Measurements on BiOBr (P4/nmm) find a band gap of 2.75 eV (indirect). When tetragonal BiOBr [P4/nmm] is calculated with HSE, the theoretical electronic band gap is 3.04 eV.